First-principles data

With hybrid DFT (HSE06), we obtain for an oxygen vacancy defect paired with a fluorine dopant on an oxygen site in quartz (SiO2) (space group P3_221, no. 154) (charge 0, spin 1/2, about C1 symmetry, nucleus: O with 2 Si at 1.62 to 1.65 Å, 1.65 Å from the atom with the most spin, the higher in isotropic coupling's size of 2 such) a ¹⁷O isotropic hyperfine coupling constant of -12.2 MHz, a ¹⁷O dipolar hyperfine coupling T (A∥ = a_iso + 2T) of -9.31 MHz, a nuclear quadrupole coupling constant of ¹⁷O of -5.33 MHz, an asymmetry parameter η of 0.38, a N↑ − N↓ in the atom's Voronoi cell of 0.054 electrons and a PAW-sphere s spin population of the atom of 0.002 electrons.
Calculations on B on Hf's site in monoclinic HfO2 (space group P21/c) (charge +1, spin 1, about C1 symmetry, nucleus: O with 3 Hf at 2.21 to 2.28 Å and 2 O at 2.51 to 2.53 Å, with the most spin) with r²SCAN on HSE06 geometries (remark: a lower, rearranged state exists; in a test radical the isotropic part was over 25% off the all-electron value) yield a ¹⁷O isotropic hyperfine coupling constant of -45.8 MHz and a ¹⁷O dipolar hyperfine coupling T (A∥ = a_iso + 2T) of -55.9 MHz.
Calculations on nitrogen at an interstitial site in α-Al2O3 (charge +1, spin 1, about C1 symmetry, nucleus: O with 4 Al at 1.87 to 1.99 Å, 2.47 Å from the atom with the most spin) with PBEsol on HSE06 geometries (remark: a lower, rearranged state exists; the ground state is unsure) yield a ¹⁷O isotropic hyperfine coupling constant of -7.83 MHz, a ¹⁷O dipolar hyperfine coupling T (A∥ = a_iso + 2T) of -4.97 MHz, a nuclear quadrupole coupling constant of ¹⁷O of 2.04 MHz and a N↑ − N↓ in the atom's Voronoi cell of 0.057 electrons.